{"compound": "BaTiN2", "space_group": "P4/nmm", "method": "HISS", "remark": "without LO-TO splitting", "top zone-centre optical mode [cm⁻¹]": 862}
{"compound": "CaIrRuGe2", "space_group": "I-4m2", "method": "r²SCAN", "lowest ω_opt(Γ) (< 0 if imaginary) [cm⁻¹]": 128.0}
{"compound": "SrMg5P4", "space_group": "P-3m1", "method": "GGA-PBEsol", "electron band mass [mₑ]": 0.47}
{"compound": "TiNi2Si", "space_group": "P63/mmc", "system": "fixed ScNi2Si cell", "method": "GGA-PBEsol", "phonon contribution to the basal-plane electrical resistivity at 300 K [micro-ohm cm]": 39.17, "phonon-limited electrical resistivity ρc at 300 K [micro-ohm cm]": 128.2, "electron-phonon coupling constant λ": 0.472, "electron mean free path (EMFP) at 300 K [nm]": 4.185}